DFT results

Calculations on MoSeS (C2/m) (-2% biaxial strain in the (100) plane) with r²SCAN+rVV10 yield a hole effective mass (harmonic mean over directions) of 0.961 m0.

With DFT-PBEsol, we obtain for InBSb2 (P-4m2) an average volume per atom of 25.4 Å³ per atom.

As measured, HfTiO4 (Pbcn) has a density of 7.21 g/cm³. Calculations on HfTiO$_{4}$ (Pmmm) with DFT-PBE yield an a of 3.113 Å, a unit-cell parameter b of 6.709 Å, a lattice parameter c of 6.747 Å, a mass density of 6.843 g/cm³, an avg. NN distance r$_{NN}$ of 2.015 Å and a smallest first-neighbour distance of titanium of 1.983 Å.

With MACE-MPA-0 (machine-learned potential), we obtain for BaSrAl$_{8}$ (Cmmm) a formation energy per atom of -0.23 eV per atom.

With DFT-PBEsol, we obtain for K$_{2}$HgBiF$_{6}$ (Fm$\bar{3}$m) (cell parameters taken from Rb$_{2}$HgBiF$_{6}$) an avg. NN distance r$_{NN}$ of 2.489 Å and a ⟨d$_{NN}$⟩ (K site, 12-fold coordination) of 3.356 Å.

With DFT-PBEsol, we obtain for SnGeO4 (Cmmm) (+4.5% uniaxial strain along [100]) an a of 6.741 Å, a unit-cell parameter b of 6.599 Å, a lattice parameter c of 3.003 Å, a mass density of 6.348 g/cm³, an avg. NN distance r$_{NN}$ of 1.961 Å and a strain averaged over the two transverse directions of -0.649 %.

With PBEsol+SOC, we obtain for bcc W a density of states N(E) averaged over approximately E$_{F}$ ± 0.2 eV of 0.436 states/eV per atom and a ⟨v$_{F}$⟩ of 7.742 10⁵ m/s.

Calculations on NbSiC$_{2}$ (P3m1) (under uniaxial strain of -1.5% in the [1$\bar{1}$00] direction) with DFT-PBEsol yield an average volume per atom of 12.0 Å³ per atom.

Calculations on a sheet of HfZr2Se6 with DFT-HSE06 yield a conduction band minimum below the vacuum level of 4.88 eV.

With DFT-r2SCAN, we obtain for Nb2Cr2CN (P4mm) (-1.5% biaxial strain in the (001) plane) an a of 3.000 Å, a lattice parameter c of 7.368 Å, a mass density of 7.907 g/cm³, an avg. NN distance r$_{NN}$ of 2.076 Å, a smallest first-neighbour distance of nitrogen of 2.027 Å and a longest N–X distance (X = first-shell neighbor) of 2.336 Å.

With DFT-PBE, we obtain for LiY$_{3}$Pd$_{2}$Cd$_{2}$ (R$\bar{3}$m) an average volume per atom of 24.1 Å³ per atom.

Calculations on a sheet of SnSb2Te4 (+0.8% biaxial strain in its plane) with DFT-HSE06 (remark: doubtful: the step to a band edge, which was taken from another method's bands, may not hold here) yield a calculated energy gap of 0.88 eV.